Calculated properties

Task: estimate the HSE06 hybrid DFT result for Ag3Cr(NH3)6(CN)6·2H2O (P-1).
Answer: theoretical E_g 4.28 eV

Q: What does HSE06 hybrid DFT give for C4H4O2N2 (No. 2)?
A: The theoretical E_g is 3.39 eV.

Task: estimate the HSE06 hybrid DFT result for SrGdAgTe3 (Cmcm).
Answer: theoretical E_g 1.42 eV

Task: estimate the HSE06 hybrid DFT result for PuRb2Se3 (No. 12).
Answer: theoretical E_g 1.24 eV

Task: estimate the HSE06 hybrid DFT result for Pa2CTe2 (No. 12).
Answer: theoretical E_g 0.00 eV

Q: What does r2SCAN meta-GGA give for Ca3Er2PuN6 (C2/m) (remark: 4f levels left out)?
A: The theoretical E_g is 0.39 eV.

Q: What does HSE06 hybrid DFT give for AuRb4HBr2 (No. 10)?
A: The theoretical E_g is 3.46 eV.

Q: What does HSE06 hybrid DFT give for NaVO2(IO3)2·H2O (No. 4)?
A: The theoretical E_g is 4.41 eV.

Q: What does HSE06 hybrid DFT give for PuRbCsBr6 (No. 163)?
A: The theoretical E_g is 2.20 eV.

Q: What does HSE06 hybrid DFT give for CoU2S5 (C2/c)?
A: The theoretical E_g is 0.94 eV.

Q: What does HSE06 hybrid DFT give for EuRuTeO6 (P-31c)?
A: The theoretical E_g is 0.07 eV.

Q: What does HSE06 hybrid DFT give for Tl2MgBrCl3 (Immm)?
A: The theoretical E_g is 4.34 eV.